First-principles data

crystal, symmetry, case, theory, remark, result, experiment
palladium selenide Pd3Se2, Cmcm, "Br(Se) (8-fold site), 1 in 12", TM, doubtful: it includes the strain energy of another functional's geometry, ΔE_sub 0.5 eV, -
intermetallic YPdNiIn, F-43m, -, HSE06 hybrid DFT, -, calculated energy band gap 0.0 eV, -
thortveitite-type In2Si2O7, -, "Sb(In), 1 in 10", GGA-PBEsol, -, ΔE_sub 1.4 eV, -
scandium hafnium indium carbide Sc2HfInC, P4/mmm, "neutral In(Sc), 30-atom cell, from the pure elements", OFR2, doubtful: it includes the strain energy of another functional's geometry, ΔEf 2.4 eV, -
In4Se3S, -, sheet, r2SCAN meta-GGA, doubtful, conduction band minimum below the vacuum level 4.3 eV, -
A15 AuV3, -, "Bi(V), 1 in 24", GGA-PBEsol, -, electronic DOS in a window of about ±0.4 eV centered on the Fermi energy 1.302 states/eV per atom, -
intermetallic MoPt6Ni5, -, "(001)-oriented film, about 11 Å thick ({110} on the underlying tetragonal axes), with Co for the outermost Ni", r2SCAN meta-GGA, -, electronic DOS in a window of about ±0.2 eV centered on the Fermi energy 0.773 states/eV per atom; spin polarization near the Fermi level -39.74 %; maximum spin magnetic moment on a single atom 2.197 Bohr magnetons, -
B2 ScZn, Pm-3m, "(110) surface, 7.0 Å film", r2SCAN meta-GGA, -, electronic DOS in a window of about ±0.2 eV centered on the Fermi energy 0.944 states/eV per atom, -
Ca3STe2, P63/mmc, "(10-10) surface, 3.7 Å film", DFT-LDA, -, conduction band minimum below the vacuum level 3.3 eV, -
intermetallic Mg6YAg4, P-6m2, "In(Mg) (13-fold site), 1 in 18", DFT-LDA, -, electronic DOS in a window of about ±0.4 eV centered on the Fermi energy 0.438 states/eV per atom, -
Pt13Ag3, P-6m2, "neutral Ag vacancy (site 1 of 2), 48-atom cell", HSE06 hybrid DFT, -, electronic DOS in a window of about ±0.4 eV centered on the Fermi energy 0.747 states/eV per atom, -
intermetallic Pt2Pd2Sn, -, "(100)-oriented film, about 9 Å thick ({100} on the underlying tetragonal axes), with Co for the outermost Pd", BEEF-vdW, -, calculated energy band gap 0.0 eV, -
V2Sc2GeSi, P4mm, "neutral Sc(V), 24-atom cell, from the pure elements", GGA-PBEsol, -, ΔEf 0.4 eV, -
intermetallic MgAu6Ag, P-6m2, "neutral H(i), 24-atom cell", r2SCAN+SOC, -, electronic DOS in a window of about ±0.4 eV centered on the Fermi energy 0.292 states/eV per atom, -
sphalerite (ZnS), -, "Se(Zn), 1 in 27", B1WC, -, calculated maximum bandgap in the neighbourhood of the Fermi energy 2.299 eV; calculated energy of the lowest unoccupied state relative to the highest occupied state 2.299 eV, "undoped ZnS (β, F-43m): band gap = 3.6 eV (0 K)"
PbVAsO6, P312, "neutral Li interstitial, 27-atom cell", r2SCAN+rVV10, -, net μ_spin per cell 1 Bohr magnetons; maximum spin magnetic moment on a single atom 0.311 Bohr magnetons, -